Calculated properties

RbI2 (C2/m) (on the lattice of CsI2) was studied in r²SCAN (remark: without LO-TO splitting), where its highest phonon wavenumber at q = 0 (without LO–TO splitting) equals 163 cm-1.
Within HSE06, rhombohedral Rh3Ca2As (R-3m) (ε_biax = +1% in the (0001) plane, all other strains zero) (remark: without LO-TO splitting) is found to have a highest phonon wavenumber at q = 0 (without LO–TO splitting) of 254 cm-1.
Within r²SCAN, rhombohedral ordered IrBiSe0.75S0.25 (R3) (remark: without LO-TO splitting) is found to have a highest phonon wavenumber at q = 0 (without LO–TO splitting) of 304 cm-1.
orthorhombic PtRb2O2 (Immm) was studied in r²SCAN (remark: without LO-TO splitting), where its highest phonon wavenumber at q = 0 (without LO–TO splitting) equals 533 cm-1.
Within r²SCAN, orthorhombic Mg3Te2Se (Immm) (remark: without LO-TO splitting) is found to have a highest phonon wavenumber at q = 0 (without LO–TO splitting) of 228 cm-1.
Within PBE0-1/3, GaAl3Sb3As (Pmm2) (-0.75% biaxial strain in the (100) plane) (remark: without LO-TO splitting) is found to have a highest phonon wavenumber at q = 0 (without LO–TO splitting) of 362 cm-1.
trigonal In2Ir2YMg (P-3m1) was studied in SevenNet-0 (machine-learned potential) (remark: doubtful: it relaxed to a cell whose proportions differ from the given one's by over 8%; without LO-TO splitting), where its highest phonon wavenumber at q = 0 (without LO–TO splitting) equals 272 cm-1.
Within PBEsol+D3(BJ), KCl2 (I4/mmm) (remark: without LO-TO splitting) is found to have a highest phonon wavenumber at q = 0 (without LO–TO splitting) of 361 cm-1.
Within rVV10, orthorhombic PdNO2Br6 (Cmmm) (1.5 GPa) (remark: without LO-TO splitting) is found to have a highest phonon wavenumber at q = 0 (without LO–TO splitting) of 2170 cm-1.
Heusler Fe2MnSi was studied in LDA (remark: without LO-TO splitting), where its highest phonon wavenumber at q = 0 (without LO–TO splitting) equals 356 cm-1.
Within CHGNet 0.3.0+D3(BJ) (machine-learned potential), monoclinic yttrium pyrogermanate (C2/m) (remark: without LO-TO splitting) is found to have a highest phonon wavenumber at q = 0 (without LO–TO splitting) of 882 cm-1.
tetragonal Au2Zr (I4/mmm) was studied in r²SCAN (remark: without LO-TO splitting), where its highest phonon wavenumber at q = 0 (without LO–TO splitting) equals 185 cm-1.
orthorhombic GaZn2LiSr (Imm2) was studied in HSE06 (remark: without LO-TO splitting), where its highest phonon wavenumber at q = 0 (without LO–TO splitting) equals 354 cm-1.
Within rVV10, monoclinic hafnium triselenide (P2_1/m) ([100], [010] shear strain component = +0.75%) (remark: doubtful: the smearing may have much effect on the result; without LO-TO splitting) is found to have a highest phonon wavenumber at q = 0 (without LO–TO splitting) of 259 cm-1. Measurements on unstrained HfSe3 (type B, P21/m) find a highest zone-centre phonon of 296 cm⁻¹ (Ag diatomic stretching mode, Raman scattering).
Within PET-OMat-S (machine-learned potential), trigonal V2TaSiC4 (P3m1) (under biaxial strain of +1% in the (10-10) plane) (remark: without LO-TO splitting) is found to have a highest phonon wavenumber at q = 0 (without LO–TO splitting) of 716 cm-1.
Within r²SCAN, orthorhombic PtRb2S2 (Immm) (with the lattice vectors of K2PtS2) (remark: without LO-TO splitting) is found to have a highest phonon wavenumber at q = 0 (without LO–TO splitting) of 368 cm-1.